Simulation summary

| formula | case | functional | remark | zinc-67 quadrupolar coupling C_Q [MHz] | η (EFG) |
|---|---|---|---|---|---|
| amorphous form of InGaZnO₄ | Zn atom (bonded to 4 O; 3.96 Å from the defect) at an O vacancy (charge +2; the missing O was bonded to 2 In and 1 Zn; nearest metals In at 2.0 Å, In at 2.1 Å, Zn at 2.8 Å, Zn at 3.5 Å and Ga at 3.6 Å) | r2SCAN meta-GGA | such values missed their lab check; a learned potential made the glass; includes a lasting rearrangement of the glass | 32.6 | 0.48 |